DFT results

1. bixbyite Y₂O₃ (Ia3̄, no. 206), interstitial hydrogen diffusion, 1- charge state: DFT-HSE06 (remark: The lowest form's or the saddle's largest moves, in the smaller cell and then in HSE06, add up to over 0.8 Å, so HSE06's value is less sure) migration barrier (in all three dimensions) 1.61 eV
2. BaSi4O9 (P-6c2), Ba migration by the interstitial mechanism, charge: 2, path: the easiest: r2SCAN on a learned potential's paths migration barrier 3.73 eV
3. ordered crystalline ZnGaInO₄, interstitial nitrogen diffusion, 3+ charge state: RPA+ on r2SCAN's orbitals (remark: this method missed its lab check) migration barrier (along [0 1 0]) 0.90 eV
4. SiC, Ru migration by the interstitial mechanism, 4H, charge 0: RPA+ on HSE06's orbitals (remark: this method missed its lab check) migration barrier (within the (0 0 1) plane) 1.73 eV
5. GaN, Br migration by the interstitial mechanism, wurtzite, charge -1: RPA+ on HSE06's orbitals (remark: this method missed its lab check) migration barrier (in all three dimensions) 1.48 eV
6. zinc-blende GaAs, interstitial phosphorus diffusion, 1+ charge state: DFT-HSE06 migration barrier (in all three dimensions) 0.72 eV
7. monoclinic ZrO₂ (P2₁/c, no. 14), interstitial carbon diffusion, 4+ charge state: DFT-r2SCAN migration barrier (along [0 0 1]) 0.80 eV, upper bound on the migration barrier (within the (1 0 0) plane) 1.45 eV, upper bound on the migration barrier (in all three dimensions) 3.23 eV
8. α-quartz SiO₂, interstitial phosphorus diffusion, 1- charge state: DFT-r2SCAN (remark: this method missed its lab check) migration barrier (along [0 0 1]) 1.36 eV
9. rutile SnO₂ (P4₂/mnm, no. 136), interstitial germanium diffusion, 4+ charge state: DFT-r2SCAN migration barrier (along [0 0 1]) 0.44 eV, upper bound on the migration barrier (in all three dimensions) 1.91 eV
10. CdTe (F-43m), In migration by the interstitial mechanism, zinc-blende, charge +1: DFT-HSE06 migration barrier (in all three dimensions) 0.81 eV
11. LiTaO3 (R3c), F migration by the interstitial mechanism, rhombohedral, charge -1: DFT-HSE06 migration barrier (in all three dimensions) 0.54 eV
12. La2O3 (P-3m1), F migration by the vacancy mechanism, hexagonal, on O's site, paired with a vacancy of O, charge +3: DFT-r2SCAN (remark: The guest and the vacancy have formal charges of one sign, so they may repel, and be kept together only by the definition) migration barrier (within the (0 0 1) plane) 0.65 eV, top of the highest hop in which the guest moves 0.50 eV, upper bound on the migration barrier (in all three dimensions) 0.74 eV